DFT results

RbNa$_2$TlBr$_6$ (R3) by r2SCAN+rVV10 -> energy of formation -1.32 eV/atom
WCr$_4$Pt (F$\bar{4}$3m) by DFT-r2SCAN -> energy of formation 0.17 eV/atom
KCdI2Br (P21/m) by r2SCAN+rVV10 -> energy of formation -1.18 eV/atom
LaMoO4Br (Pc) by DFT-r2SCAN -> energy of formation -2.69 eV/atom
Cu2PdBr8 (C2/m) by r2SCAN+rVV10 -> energy of formation -0.25 eV/atom
Na$_2$SrHfS$_4$ (P2/m) by DFT-r2SCAN -> energy of formation -1.83 eV/atom
FeIr (C2/m) by DFT-r2SCAN -> energy of formation -0.12 eV/atom
Bi$_2$ScIrO$_8$ (Cmmm) by DFT-r2SCAN -> energy of formation -1.50 eV/atom